First-principles data

PBEsol gives RuCuAl4 [P4/mmm] (at 2.5 GPa) a D(E) averaged from about 0.2 eV below to about 0.2 eV above E$_{F}$ of 0.339 states/eV per atom.
revPBE gives PtNiSi [P6$_{3}$/mmc, #194] a lowest q = 0 optical phonon frequency ν$_{opt}$ (minus sign if imaginary) of -76.79 cm^-1.
PBEsol predicts that BeVMn [Ama2, #40] ((001)-plane biaxial strain: +0.5%) has a cell volume per atom of 10 Å^3/atom.
PBEsol gives Sr$_{2}$HfSnO$_{6}$ [P4/mmm, #123] an enthalpy of formation of -2.9 eV/atom.
LDA gives In4NAs3 [Pmm2] (+1% biaxial strain in the (010) plane) a unit-cell parameter a of 4.094 angstrom, a b of 8.168 angstrom, a c lattice constant of 5.754 angstrom, a calculated density of 6.024 g cm⁻³, a nearest-neighbor distance averaged over all atoms of 2.390 angstrom and a shortest As–neighbor distance in the first coordination shell of 2.564 angstrom.
PET-OMat-S (machine-learned potential) gives CsYZn$_{8}$ [C2/m, #12] an isotropic shear modulus μ (Hill approximation) of 11.88 GPa and a VRH-averaged elastic modulus E of 29.60 GPa.
PBEsol gives PbCuO$_{2}$ [P4/mmm, #123] an elastic Debye temperature θ$_{D}$ of 322.3 K.
PET-OMat-S (machine-learned potential) predicts that SrCa$_{3}$Si$_{8}$ [C222, #21] (uniaxial strain ε = -2.4% along [010]) has an E$_{strain}$ of 6.106 meV/atom and a longitudinal stress in uniaxial tension (+) or compression (−) of -3.866 GPa.